Calculations on the neutral Ta vacancy (V_Ta) in tetragonal KN₂Ta (space group I-42d, tetragonal) (32-atom supercell, referenced to the pure elements) with DFT-r2SCAN yield a ΔE_f of 14.10 eV.
Calculations on a two-dimensional crystal of monoclinic CuC₄N₂H₄Cl₂ (space group C2/m, monoclinic) (3-layer) with r2SCAN+D3(BJ) yield an IP of 5.89 eV.
Calculations on monoclinic AlGaPSb (space group Pm, monoclinic) with GAM yield a calculated E_LUMO − E_HOMO of 0.000 eV.
With mBEEF, we obtain for trigonal CMoNTi (space group P-3m1, trigonal) a density of states within about 0.4 eV of the Fermi energy of 0.495 states/eV per atom.
Calculations on a cubic Br₆Cs₂Np(111) slab (space group Fm-3m, cubic) (film thickness 12.7 Å) with DFT-r2SCAN (remark: doubtful) yield a WF of 5.30 eV.
With rVV10, we obtain for a two-dimensional crystal of monoclinic PtS₆SnTi (space group Cm, monoclinic) (2-layer) a directionally averaged hole effective mass (harmonic mean) of 0.396 m_e.
Calculations on a neutral S vacancy in Hf4AuC2S (space group P-6m2) (32-atom cell, from the pure elements) with DFT-PBEsol yield a ΔE_f of 4.29 eV.
With r2SCAN+rVV10, we obtain for Rh8Co (space group I4/mmm) (remark: not the ground state; doubtful: it includes the strain energy of another functional's geometry) a formation enthalpy of 0.04 eV/atom.
Calculations on the (11-20) surface plane of hexagonal CsNiBr₃ (cesium nickel bromide) (space group P6₃/mmc, hexagonal) (film thickness 7.4 Å) with PBEsol+DMFT yield a long-time d-shell moment in the paramagnet (maximum over sites) of 1.882 μB and a largest instantaneous d-shell magnetic moment of 1.914 μB.
Calculations on Ta substituting for Au (Ta_Au) in beta-AuTi₃ (space group Pm-3n, cubic) (substitution level 1/8) with PET-OMAD-S (machine-learned potential) yield a substitution energy E_sub of 1.77 eV.
Calculations on an orthorhombic Fe₅Ir(100) slab (space group Cmmm, orthorhombic) (film thickness 4.0 Å) with HISS yield a calculated electronic band gap of 0.00 eV.
Calculations on Rh substituting for Hg (Rh_Hg) in beta-mercury sulfide (space group F-43m, cubic) (substitution level 1/16) with DFT (LDA) (remark: doubtful: it includes the strain energy of another functional's geometry) yield a substitution energy E_sub of 1.41 eV.
Calculations on MgPbSnSe3 (space group P3m1) with revTPSS yield a calculated direct band gap of 0.309 eV.
Calculations on the (010) surface of AgSbTe2 (space group C2/m) (4.3 Å film) with DFT-r2SCAN yield an IP of 4.43 eV.
With DFT-HSE06, we obtain for tetragonal Ba₂Pb₆S₃Se₅ (space group I4/mmm, tetragonal) a mean atomic volume of 30.1 Å^3/atom.
Calculations on Cl substituting for S (Cl_S) (site 1 of 3) in a sheet of S₃SeTaW (substitution level 1/18) with DFT-r2SCAN yield an a of 3.303 angstrom, a unit-cell parameter b of 5.722 angstrom, a distance between the outermost atomic planes of 3.272 angstrom, a ⟨d⟩ from the doped site to its 3 NNs of 2.520 angstrom and a change in the in-plane area per atom of -0.099 %.
With DFT-PBEsol, we obtain for orthorhombic As₂Ga₂InSb (space group Imm2, orthorhombic) a formation enthalpy of -0.19 eV/atom.
Calculations on I substituting for Te (I_Te) (site 1 of 2) in monoclinic Cu₂MgSSiTe₃ (space group Cm, monoclinic) (substitution level 1/12) with DFT (LDA) (remark: doubtful: it includes the strain energy of another functional's geometry) yield a substitution energy E_sub of 0.46 eV.
With DFT-r2SCAN, we obtain for a neutral Ca vacancy (site 2 of 3) in Ca6Ge2O (space group P21/c) (36-atom cell) an average outward movement of the atoms coordinating the defect site of 0.100 angstrom and a max. displacement of host atoms of 0.974 angstrom.
With DFT-r2SCAN, we obtain for the (010) surface plane of orthorhombic ZnP₂ (zinc diphosphide) (space group Pna2₁, orthorhombic) (film thickness 7.6 Å) a mean nearest-neighbour (NN) spacing of 2.235 angstrom, a film thickness measured between the outermost atomic centers of 6.656 angstrom and a minimum atomic pair distance r_min of 2.086 angstrom.
With DFT-PBEsol, we obtain for monoclinic Ga₂IrSr₂ (space group C2/m, monoclinic) a calculated electronic band gap of 0.00 eV.
With DFT (LDA), we obtain for a hexagonal AgCePb(10-10) slab (space group P6₃mc, hexagonal) (film thickness 8.4 Å) a WF of 4.52 eV.
With r2SCAN+SOC, we obtain for the (10-10) surface of Pt2Pd7 (space group P-62m) (6.6 Å film) (remark: doubtful: it includes the strain energy of another functional's geometry) a surface energy σ of 1.64 J/m².
With DFT-r2SCAN, we obtain for Ru substituting for Si in tetragonal SiS2 (space group I-42d) (1 in 8) an absorption edge at α = 10 μm⁻¹ of 2.290 eV, a R at 589 nm of 23.86 %, a refractive index at a wavelength of 589 nm of 2.899, an absorption index k at 589 nm of 0.162, a refractive index at a wavelength of 193 nm of 2.534 and an absorption index k at 193 nm of 1.685.
With DFT-HSE06, we obtain for rhombohedral Pt₃Ru₂ (space group R-3m, rhombohedral) a density of states within about 0.2 eV of the Fermi energy of 0.834 states/eV per atom.
Calculations on monoclinic NbO₁₄TaY₆ (space group C2, monoclinic) with MACE-MPA-0+D3(BJ) (machine-learned potential) yield a transverse elastic wave velocity in the polycrystal of 3.696 km/s and an elastic Debye temperature θ_D of 514.6 K.
Calculations on a monoclinic Ni₅Pd₂Pt₂(100) slab (space group C2/m, monoclinic) (film thickness 15.6 Å) with MACE-MPA-0 (machine-learned potential) yield a surface energy σ of 2.01 J/m².
With MS0, we obtain for monoclinic La₂O₄Zn (space group C2/m, monoclinic) a calculated largest spacing between adjacent energy levels near the Fermi level of 3.622 eV and a calculated E_LUMO − E_HOMO of 3.622 eV.
Calculations on orthorhombic PRhTa (space group Pnma, orthorhombic) with DFT-r2SCAN yield an a of 6.311 angstrom, a unit-cell parameter b of 3.735 angstrom and a cell length c of 7.160 angstrom.
Calculations on a cubic AuTiZn₂(110) slab (space group F-43m, cubic) (film thickness 8.8 Å) with DFT-PBEsol yield a WF of 4.62 eV.
Calculations on a (001) surface slab of MoSi₂ (molybdenum disilicide) (about 8 Å thick, with aluminum in place of the outermost silicon) with DFT (LDA) yield a WF of 3.51 eV.
Calculations on a hexagonal CoGeMn(10-10) slab (space group P6₃/mmc, hexagonal) (film thickness 7.0 Å) with HISS (remark: doubtful: the cells may be in different spin or electronic states, so their differences needn't come from the stated change) yield a density of states within about 0.2 eV of the Fermi energy of 0.233 states/eV per atom, a near-E_F spin polarization of -0.18 % and a largest on-site spin moment of 4.024 μB.